First-principles data

DFT-HSE06 run on PdAu3Sn6(0 0 1) (space group P21/c, No. 14), t_film = 4.8 Å finished: workfunction = 4.51 eV
DFT-HSE06 run on Fe7Si(1 0 0) (space group I4/mmm, No. 139), t_film = 7.9 Å (remark: doubtful) finished: workfunction = 4.77 eV
DFT-r2SCAN run on GaTaO4 (space group C2/m), (001) surface, 12.8 Å film finished: conduction band minimum below the vacuum level = 3.05 eV
DFT-HSE06 run on NbTi3O8 (space group Cm, No. 8), F-on-O substitution (site 3 of 8), 1-in-24 replacement (remark: doubtful: it includes the strain energy of another functional's geometry) finished: substitutional energy = 0.84 eV
MACE-MPA-0 (machine-learned potential) run on Ta2WAl (space group P4/mmm, No. 123) finished: polycrystalline shear modulus in the Voigt-Reuss-Hill approximation = 78.24 GPa, Young's modulus E in the Hill approximation = 208.6 GPa, c11 = 309.8 GPa, c12 = 191.2 GPa, c13 = 149.1 GPa, c33 = 287.8 GPa
AM05 run on MnPd2Al4 (space group C2/m, No. 12) finished: magnetic moment per atom = 0.36 μ_B/atom
DFT-HSE06 run on yttrium zirconate (Y2Zr2O7) (space group C2/m, No. 12), (0 1 0) surface plane, t_film = 9.4 Å finished: IP = 6.80 eV
DFT-PBEsol run on fergusonite YNbO4 (space group C2/c), Mn substituting for Y, 1 in 4 finished: calculated largest energy gap near the Fermi level = 0.831 eV, calculated energy gap between occupied and unoccupied states = 0.831 eV [expt.: undoped YNbO4 (C2/c): optical gap 4.3 eV (luminescence excitation spectrum)]
MACE-MPA-0+D3(BJ) (machine-learned potential) run on Cd7S3SeTe3 (space group R3m), neutral Cd vacancy (site 7 of 7), 42-atom cell, from the pure elements finished: E_f = 2.66 eV
AM05 run on VMoP2(10-10) (space group P-3m1, No. 164), t_film = 8.1 Å finished: calculated VBM–CBM gap = 0.00 eV
SOGGA11 run on Y3Pt2Zn9 (space group C2/m, No. 12) finished: electronic density of states near the Fermi level (within about 0.4 eV) = 0.464 states/eV per atom
DFT-HSE06 run on ordered Hg0.875Zn0.125Se0.375Te0.625 (space group Cm, No. 8) finished: calculated energy gap between occupied and unoccupied states = 0.034 eV
DFT-r2SCAN run on CoNi2Al4(1 0 0) (space group C2/m, No. 12), t_film = 13.1 Å finished: calculated VBM–CBM gap = 0.00 eV
N12 run on Pd2Au3In8(1 0 0) (space group Cmmm, No. 65), t_film = 9.2 Å finished: workfunction = 3.76 eV
SOGGA run on Sr6Rh2Ag (space group P-31m, No. 162) finished: electronic density of states near the Fermi level (within about 0.4 eV) = 0.585 states/eV per atom
MEAM (force field) run on Fe3Co2Ni (space group P3m1) (remark: not the ground state) finished: lowest q = 0 optical phonon frequency ν_opt (minus sign if imaginary) = 61.31 1/cm
DFT (LDA) run on Sr3Zn2Sn4 (space group C2/m), (010) surface, 9.3 Å film finished: workfunction = 3.08 eV
r2SCAN+rVV10 run on NbRu2Al (space group P4/mmm), (110) surface, 4.4 Å film finished: workfunction = 4.69 eV
HISS run on InSe3 (space group P1, No. 1) finished: calculated VBM–CBM gap = 1.90 eV
DFT-HSE06 run on TiMo2TaSi4 (space group Pmm2, No. 25), neutral Mo-on-Ti antisite, 32-atom supercell finished: electronic density of states near the Fermi level (within about 0.4 eV) = 0.376 states/eV per atom
rSCAN run on YSc3Al2N6 (space group P2/m, No. 10), neutral Sc vacancy defect (site 2 of 2), 24-atom supercell (remark: doubtful: the moment doesn't fit the electron count, so bands are partly filled on this k-mesh) finished: total spin magnetic moment of the cell = 1.824 μB, maximum atom-resolved spin moment = 0.176 μB
r2SCAN+rVV10 run on orthorhombic BaSi2 (space group Pnma), Au substituting for Si (site 1 of 3), 1 in 32 finished: total spin magnetic moment of the cell = 1 μB, maximum atom-resolved spin moment = 0.103 μB
PBEsol+DMFT run on MnNi4Ge(1 0 0) (space group C2/m, No. 12), t_film = 3.7 Å finished: max. long-lived d moment (PM state) = 3.479 μB, largest unscreened (instantaneous) d-shell local moment = 3.639 μB
DFT-HSE06 run on LaTaGe (space group P4/nmm, No. 129), Ga-on-Ge substitution, 1-in-8 replacement (remark: doubtful: it includes the strain energy of another functional's geometry) finished: substitutional energy = 0.93 eV